a collision-limit estimate on r2SCAN-D4//PBE0-D3(BJ) predicts that the gas-phase reaction SnH2(PMe3) → SnH2 + PMe3 (remark: not checked against measurements) has a log10 of an upper bound on the high-pressure rate constant in s⁻¹ (200 °C) of 2.6, a log10 of an upper bound on the high-pressure rate constant in s⁻¹ (300 °C) of 5.1 and a log10 of an upper bound on the high-pressure rate constant in s⁻¹ (400 °C) of 6.8.

a collision-limit estimate on ωB97M(2)//PBE0-D3(BJ) predicts that the gas-phase reaction TiCl3(SH) → TiCl3 + SH (remark: not checked against measurements) has a log10 of an upper bound on the high-pressure rate constant in s⁻¹ (200 °C) of -13.4, a log10 of an upper bound on the high-pressure rate constant in s⁻¹ (300 °C) of -8.1 and a log10 of an upper bound on the high-pressure rate constant in s⁻¹ (400 °C) of -4.4.

a collision-limit estimate on r2SCAN-D4//PBE0-D3(BJ) predicts that the gas-phase reaction [Al(vinyl)3]2 → 2 Al(vinyl)3 (remark: not checked against measurements) has a log10 of an upper bound on the high-pressure rate constant in s⁻¹ (200 °C) of 6.0, a log10 of an upper bound on the high-pressure rate constant in s⁻¹ (300 °C) of 8.1 and a log10 of an upper bound on the high-pressure rate constant in s⁻¹ (400 °C) of 9.6.

a collision-limit estimate on ωB97M-V//PBE0-D3(BJ) predicts that the gas-phase reaction [Sr(acac)2]2 → 2 Sr(acac)2 (acac: acetylacetonato) (remark: not checked against measurements) has a log10 of an upper bound on the high-pressure rate constant in s⁻¹ (200 °C) of -0.4, a log10 of an upper bound on the high-pressure rate constant in s⁻¹ (300 °C) of 3.0 and a log10 of an upper bound on the high-pressure rate constant in s⁻¹ (400 °C) of 5.4.

a collision-limit estimate on r2SCAN-D4//PBE0-D3(BJ) gives the gas-phase reaction Cu(NEtMe) → Cu + NEtMe (remark: not checked against measurements) a log10 of an upper bound on the high-pressure rate constant in s⁻¹ (200 °C) of -4.8, a log10 of an upper bound on the high-pressure rate constant in s⁻¹ (300 °C) of -1.2 and a log10 of an upper bound on the high-pressure rate constant in s⁻¹ (400 °C) of 1.4.

a collision-limit estimate on CCSD(T)//PBE0-D3(BJ) gives the gas-phase reaction B(NMe2)2(OH) → B(NMe2)2 + OH (remark: not checked against measurements) a log10 of an upper bound on the high-pressure rate constant in s⁻¹ (200 °C) of -46.2, a log10 of an upper bound on the high-pressure rate constant in s⁻¹ (300 °C) of -34.9 and a log10 of an upper bound on the high-pressure rate constant in s⁻¹ (400 °C) of -27.0.

a collision-limit estimate on r2SCAN-D4//PBE0-D3(BJ) gives the gas-phase reaction [GaH2(OiPr)]2 → 2 GaH2(OiPr) (remark: not checked against measurements) a log10 of an upper bound on the high-pressure rate constant in s⁻¹ (200 °C) of -1.0, a log10 of an upper bound on the high-pressure rate constant in s⁻¹ (300 °C) of 2.8 and a log10 of an upper bound on the high-pressure rate constant in s⁻¹ (400 °C) of 5.4.

a collision-limit estimate on r2SCAN-D4//PBE0-D3(BJ) predicts that the gas-phase reaction SnMe3(SiH3) → SnMe3 + SiH3 (remark: not checked against measurements) has a log10 of an upper bound on the high-pressure rate constant in s⁻¹ (200 °C) of -10.3, a log10 of an upper bound on the high-pressure rate constant in s⁻¹ (300 °C) of -5.3 and a log10 of an upper bound on the high-pressure rate constant in s⁻¹ (400 °C) of -1.8.

a collision-limit estimate on r2SCAN-D4//PBE0-D3(BJ) predicts that the gas-phase reaction [La(SiH3)3]2 → 2 La(SiH3)3 (remark: not checked against measurements; a species has a lower, rearranged form) has a log10 of an upper bound on the high-pressure rate constant in s⁻¹ (200 °C) of -14.3, a log10 of an upper bound on the high-pressure rate constant in s⁻¹ (300 °C) of -7.6 and a log10 of an upper bound on the high-pressure rate constant in s⁻¹ (400 °C) of -2.9.

a collision-limit estimate on CCSD(T)//PBE0-D3(BJ) gives the gas-phase reaction Fe(CO)4(NH3) → Fe(CO)4 + NH3 (remark: not checked against measurements; a ground state's spin is unsure; the program warned about an electronic state; a large T1 diagnostic) a log10 of an upper bound on the high-pressure rate constant in s⁻¹ (200 °C) of 4.6, a log10 of an upper bound on the high-pressure rate constant in s⁻¹ (300 °C) of 7.1 and a log10 of an upper bound on the high-pressure rate constant in s⁻¹ (400 °C) of 8.8.

a collision-limit estimate on ωB97M-V//PBE0-D3(BJ) predicts that the gas-phase reaction In(hfac)3 → In(hfac)2 + hfac (hfac: hexafluoroacetylacetonato) (remark: not checked against measurements) has a log10 of an upper bound on the high-pressure rate constant in s⁻¹ (200 °C) of -21.0, a log10 of an upper bound on the high-pressure rate constant in s⁻¹ (300 °C) of -13.4 and a log10 of an upper bound on the high-pressure rate constant in s⁻¹ (400 °C) of -8.2.

a collision-limit estimate on r2SCAN-D4//PBE0-D3(BJ) gives the gas-phase reaction Te(SiH3)Cl → TeCl + SiH3 (remark: not checked against measurements; spin-orbit coupling is treated only roughly) a log10 of an upper bound on the high-pressure rate constant in s⁻¹ (200 °C) of -8.5, a log10 of an upper bound on the high-pressure rate constant in s⁻¹ (300 °C) of -4.0 and a log10 of an upper bound on the high-pressure rate constant in s⁻¹ (400 °C) of -0.9.